Calculations on an As dangling-bond site (back-bonded to one As, one Ga and one In) with the As replaced by Se, near the Al₂O₃/As-terminated In₀.₅Ga₀.₅As(001) interface (0.9 Å into the In₀.₅Ga₀.₅As from its upper (001) interface with Al₂O₃, arsenic-terminated (interface 1)) with HSE06 (remark: one site in one model; one charge is only metastable; this method missed its lab check) yield a transition level above valence band of In0.5Ga0.5As (0/-1) of 0.87 eV.